Computed values

According to optB88-vdW//r²SCAN+rVV10, the reaction O-H* + Si(nPr)Cl3 → O-Si(nPr)Cl2* + HCl (Si(nPr)Cl3 = trichloro(propyl)silane) on OH-terminated amorphous HfO2 (6.7 OH nm⁻²) (1.19 nm² supercell) (remark: not checked against measurements; one patch of a glass that a learned potential made; other bonds change too) has a final-state energy with products adsorbed, relative to reactants at infinite separation of -1.22 eV, an energy of the separated products relative to the separated reactants of -0.90 eV and a product desorption energy of 0.32 eV. At the r²SCAN+rVV10 level, the reaction CCTBA → Co2(CO)5(C6H10)* + CO* (CCTBA = dicobalt hexacarbonyl tert-butylacetylene) at a full inhibitor layer of butanethiol (bound by BuSH → C4H9S* + ½ H2; 5.6 per nm²), less one molecule per cell, on TiN(100) (clean surface) (1.78 nm² supercell) (remark: not checked against measurements; from a constrained structure, not a true saddle; its electronic state is in doubt; the reference layer relaxed to a lower form) shows an activation energy from the adsorbed state of 4.88 eV. At the r²SCAN+rVV10 level, the reaction O-H* + Ru(EtCp)2 → O-Ru(EtCp)* + EtCpH (Ru(EtCp)2 = bis(ethylcyclopentadienyl)ruthenium) at a full inhibitor layer of (dimethylamino)dimethyl(octyl)silane (bound by SiMe2(nOct)(NMe2) + H* → SiC10H23* + C2H7N; 2.8 per nm²), less one molecule per cell, on OH-terminated amorphous SiO2 (4.1 OH nm⁻²) (1.45 nm² supercell) (remark: not checked against measurements; an unconfirmed saddle; one patch of a glass that a learned potential made; the reference layer relaxed to a lower form; the slab has a lower form) shows a ΔE‡ relative to the separated reactants of 1.21 eV and an activation energy from the adsorbed state of 2.05 eV.